transition-state theory on RPBE with PBEsol's prefactor predicts that the Mg monomer at an A step (square microfacet) on Hf(0001) (remark: the same calculation in r2SCAN+rVV10 missed its lab check on barriers; the slab's magnetism may be an artefact; only a scale, as the barrier is under 3 kT) has a k_terrace per path for hopping (T = 100 °C) of 1.9e+11 s⁻¹, a k_terrace per path for hopping (T = 250 °C) of 4e+11 s⁻¹ and a k_terrace per path for hopping (T = 400 °C) of 6.2e+11 s⁻¹.

transition-state theory on PBEsol with r²SCAN+rVV10's prefactor predicts that a stepped Ag(100) surface with a single Pt adatom at a close-packed step (remark: the same calculation in r2SCAN+rVV10 missed its lab check on barriers; the adatom is metastable, as it's lower once it enters or rearranges the surface) has a k_terrace per path for hopping (T = 25 °C) of 2.3e-07 s⁻¹, a k_terrace per path for hopping (T = 100 °C) of 0.0015 s⁻¹, a k_terrace per path for hopping (T = 250 °C) of 35 s⁻¹ and a k_terrace per path for hopping (T = 400 °C) of 9000 s⁻¹.

transition-state theory on RPBE with PBEsol's prefactor gives a stepped Nb(110) surface with a single Ti adatom at a close-packed step (remark: the same calculation in r2SCAN+rVV10 missed its lab check on barriers; functionals disagree on its spin; the slab's magnetism may be an artefact; only a scale, as the barrier is under 3 kT) a k_terrace per path for hopping (T = 250 °C) of 8.5e+10 s⁻¹ and a k_terrace per path for hopping (T = 400 °C) of 1.6e+11 s⁻¹.

transition-state theory on PBEsol with r²SCAN+rVV10's prefactor gives the Al monomer at an A step (square microfacet) on Mg(0001) (remark: the same calculation in r2SCAN+rVV10 missed its lab check on barriers; the adatom is metastable, as it's lower once it enters or rearranges the surface; only a scale, as the barrier is under 3 kT) a k_terrace per path for hopping (T = 25 °C) of 2.7e+11 s⁻¹, a k_terrace per path for hopping (T = 100 °C) of 4.2e+11 s⁻¹, a k_terrace per path for hopping (T = 250 °C) of 7e+11 s⁻¹ and a k_terrace per path for hopping (T = 400 °C) of 9.3e+11 s⁻¹.